First-principles data

ScInAlN3 in P3m1, (11-20) surface, 6.3 Å film / DFT (PBE) / avg. NN distance rNN 2.013 Å / slab thickness between the outermost nuclei 4.989 Å / min. internuclear distance 1.866 Å